DFT results

alpha-cristobalite SiO2 (101) surface carrying 4.9 × 10¹⁴ single silanols/cm², band of the O-H stretch of hydrogen-bonded OH bonded to Hf and Si (one mode per cell) at the reacting site after the step Hf-O-H* + InMe3 → Hf-O-InMe2* + CH4 (earlier: HfCl4 binds at O-H and loses Cl as HCl, then H2O replaces the grafted group's Cl with OH, releasing HCl (three times)), computational cell 1.6 nm² in area by PBEsol (remark: not checked against measurements; noisy force constants; the product may have lower forms) -> IR intensity per cell with the field normal to the surface 83 km/mol